Calculated properties

Sn3S (space group Pmm2, No. 25), biaxially strained by +1% in the (001) plane; vdW-DF-cx; volume 27 Å³/atom
Sn2NiCu3Au2 (space group Amm2, No. 38); r²SCAN+rVV10; volume 15 Å³/atom
Ta4CrW3N4 (space group I4mm), -1.5% biaxial strain in the (001) plane; HISS; volume 12 Å³/atom
ordered Mg0.25Hg0.5Zn0.25Te (space group P-4m2, No. 115); PET-MAD-S 1.6+D3(BJ) (machine-learned potential); volume 33 Å³/atom